When the gas-phase dissociative electron attachment e⁻ + MgF(OH) → MgF + OH⁻ is calculated with r²SCAN-D4//ωB97X-D3(BJ) (remark: not checked against measurements), the thermochemical threshold energy at 0 K is 2.82 eV.
When the gas-phase dissociative electron attachment e⁻ + MoOF3 → MoF3⁻ + O is calculated with CCSD(T)//ωB97X-D3(BJ) (remark: not checked against measurements; a large triples correction; a ground state's spin is unsure), the thermochemical threshold energy at 0 K is 4.78 eV.
We ran ωB97M-V//ωB97X-D3(BJ) on the GeO⁺ + Br + 2e⁻ channel in electron ionization of gaseous GeOBr (remark: not checked against measurements) and found that its thermochemical threshold energy at 0 K is 11.48 eV.
When the reaction GeH$_{2}$(OH)$_{2}$(g) + e⁻ → GeH$_{2}$(OH)(g) + OH⁻(g) is calculated with B2GP-PLYP-D3(BJ)//ωB97X-D3(BJ) (remark: not checked against measurements), the thermochemical threshold energy at 0 K is 2.73 eV.